Computed values

| formula | symmetry | system | theory | result |
|---|---|---|---|---|
| NaSnBr3 | Cmc21 | +1.5% biaxial strain in the (010) plane | r2SCAN+rVV10 | calculated direct band gap 2.703 eV |
| MgHgZn2Te4 | R3m | - | r2SCAN | electron effective mass m* 0.09 m_e |
| Ni₅PTe₂ | I4/mmm | - | r2SCAN+rVV10 | density 7.500 g cm⁻³; mean NN distance 2.390 Å; cell length a 3.802 Å; c-axis length 17.75 Å; mean P-site bond distance (CN = 12) 2.463 Å |
| LaBiAl₂O₆ | R3 | - | CAM-B3LYP+SOC | calculated band gap 6.79 eV |
| ScHfO₂ | P6₃/mmc | in the unit cell of ScHfN₂ | HISS | calculated band gap 0.00 eV |
| CsPbO6I | P312 | - | PBEsol | formation enthalpy -0.88 eV/atom |
| HfV₃S₃Se₅ | P3m1 | - | LDA | net magnetization 0.25 μ_B/atom |
| SnPtGe | F-43m | on the lattice of SnCoGe | HISS | density of states N(E) averaged over approximately E_F ± 0.2 eV 0.268 states/eV per atom; mean carrier speed at the Fermi energy 8.406 10⁵ m/s |